Simulation summary

gas-phase dissociation ZnCl(NEt2)⁺ → Zn(NEt2) + Cl⁺ by ωB97M-V//ωB97X-D3(BJ) (remark: not checked against measurements) → dissociation energy at 0 K 9.99 eV
bond cleavage in isolated YCl3(OH2)⁻ giving YCl3⁻ + H2O by ωB97M-V//ωB97X-D3(BJ) (remark: not checked against measurements) → dissociation energy at 0 K 0.47 eV
the gas-phase dissociation ZrFCl2⁺ → ZrFCl + Cl⁺ by ωB97M-V//ωB97X-D3(BJ) (remark: not checked against measurements) → dissociation energy at 0 K 10.43 eV
the gas-phase dissociation Ru(C4H6)(CO)⁻ → Ru(CO)⁻ + 1,3-C4H6, ligand: butadiene by ωB97M-V//ωB97X-D3(BJ) (remark: not checked against measurements) → dissociation energy at 0 K 2.39 eV
gas-phase dissociation AsEt3⁺ → AsEt2 + C2H5⁺ by ωB97M-V//ωB97X-D3(BJ) (remark: not checked against measurements) → dissociation energy at 0 K 2.98 eV
gas-phase fragmentation of the RhOBr⁻ anion to RhO⁻ and atomic bromine by ωB97M-V//ωB97X-D3(BJ) (remark: not checked against measurements) → dissociation energy at 0 K 4.51 eV
gas-phase dissociation Ga(NEt2)2⁺ → Ga(NEt2) + NEt2⁺ (rearranged) by ωB97M-V//ωB97X-D3(BJ) (remark: not checked against measurements) → dissociation energy at 0 K 0.46 eV
gas-phase dissociation LaCp3⁻ → LaCp2 + Cp⁻ by ωB97M-V//ωB97X-D3(BJ) (remark: not checked against measurements) → dissociation energy at 0 K 2.97 eV
the gas-phase dissociation Zn(MeCp)2⁻ (rearranged) → Zn(MeCp)⁻ (rearranged) + MeCp by ωB97M-V//ωB97X-D3(BJ) (remark: not checked against measurements) → dissociation energy at 0 K 1.06 eV
gas-phase dissociation SiCpMe⁻ (rearranged) → SiMe⁻ + Cp by ωB97M-V//ωB97X-D3(BJ) (remark: not checked against measurements) → dissociation energy at 0 K 2.55 eV
Cl⁺ elimination from ZnCl(OCH2CF3)⁺ in vacuum to yield Zn(OCH2CF3) by ωB97M-V//ωB97X-D3(BJ) (remark: not checked against measurements) → dissociation energy at 0 K 7.21 eV
the gas-phase dissociation ClO2F⁻ (much stretched) → ClOF + O⁻ by ωB97M-V//ωB97X-D3(BJ) (remark: not checked against measurements) → dissociation energy at 0 K 3.85 eV
F⁺ elimination from SeOF3⁺ in vacuum to yield SeOF2 by ωB97M-V//ωB97X-D3(BJ) (remark: not checked against measurements) → dissociation energy at 0 K 7.96 eV
Rh(NH2)⁺ formation via neutral loss of NH2 from Rh(NH2)2⁺ in the gas phase by ωB97M-V//ωB97X-D3(BJ) (remark: not checked against measurements; a ground state's spin is unsure; spin-contaminated) → dissociation energy at 0 K 2.50 eV
F⁺ elimination from SiHFClBr⁺ in vacuum to yield SiHClBr by ωB97M-V//ωB97X-D3(BJ) (remark: not checked against measurements) → dissociation energy at 0 K 13.10 eV
gas-phase dissociation ZnEtI⁺ → ZnEt⁺ + I by ωB97M-V//ωB97X-D3(BJ) (remark: not checked against measurements) → dissociation energy at 0 K 1.24 eV